Computed values

SCAN run on ZrMoCN (R3m, #160) finished: density of states N(E) averaged over approximately E_F ± 0.2 eV = 0.368 states/eV per atom, Fermi-surface average of v_F = 5.046 10⁵ m/s
PBE run on ordered Cd0.5Zn0.5O (P3m1, #156), -1.2% (0001) biaxial strain finished: min. optical phonon freq. at Γ (imag. as negative) = 70.63 cm-1
PBEsol run on In2AlP3 (P3m1, #156) finished: CBM effective mass = 0.10 m_e
r2SCANh run on 2H delafossite copper gallium oxide finished: computed energy gap = 2.1 eV [experimental value: CuGaO2 (phase not stated): optical gap 3.6 eV (direct absorption edge, at F and L points)]